crystal, case, functional, remark, Al 2p3/2 XPS peak position on a binding-energy scale zeroed at the adsorbate-free surface's vacuum level and calibrated with one measured line [eV]
amorphous Al2O3 bearing 7.2 OH groups per square nanometer, "surface Al atom (bonded to 5 O, and to O of the adsorbate; 1.8 Å below the adsorbate-free surface's top heavy atom) beside intact adsorbed Ti(OMe)4, surface concentration Γ = 0.90 nm⁻²", HSE06 ΔSCF on r2SCAN+rVV10 geometries, "its lab check passed, but had no case like this; one small patch, and a learned potential made the glass; the surface is metastable, as it has a lower form; its calibration, in a metal, may not carry over", 79.96